{"formula": "Mg2AgO6Cl", "sg": "#146", "xc": "PBEsol+D3(BJ)", "remark": "doubtful: it includes the strain energy of another functional's geometry", "heat of formation [eV/atom]": -0.81}
{"formula": "Sn7Pb2Si5", "sg": "#160", "xc": "BEEF-vdW", "remark": "doubtful: it includes the strain energy of another functional's geometry", "heat of formation [eV/atom]": 0.27}
{"formula": "PtNi2Al3", "sg": "#123", "xc": "LAK", "remark": "doubtful: it includes the strain energy of another functional's geometry", "heat of formation [eV/atom]": -0.72}
{"formula": "CoPt6Ni5", "sg": "Cmmm", "xc": "PET-OMat-S (machine-learned potential)", "heat of formation [eV/atom]": -0.10}
{"formula": "CsHfBr3", "sg": "#194", "xc": "DFT (PBEsol)", "heat of formation [eV/atom]": -1.44}
{"formula": "WPt2S4Se2", "sg": "#156", "xc": "MS2", "remark": "doubtful: it includes the strain energy of another functional's geometry", "heat of formation [eV/atom]": -0.31}
{"formula": "Ga2Al3PAs4", "sg": "Imm2", "xc": "MACE-MPA-0 (machine-learned potential)", "heat of formation [eV/atom]": -0.45}
{"formula": "AgRbSn2O3", "sg": "#166", "xc": "DFT (PBEsol)", "heat of formation [eV/atom]": -0.98}